Simulation summary

[DD-PBE0 on HSE06 geometries] monoclinic HfO2, Zr–Nb defect pair (ZrHf–NbHf), charge -1, spin 1, about C1 symmetry, nucleus: Nb with 7 O at 2.11 to 2.28 Å, part of the defect and with the most spin (remark: transition-metal guests' couplings missed their lab check; much of the isotropic part may be the PAW potential's error; the PAW potential put a test molecule's isotropic part far off; the orbital term is left out, and may be large): ⁹³Nb isotropic hyperfine coupling constant = -246 MHz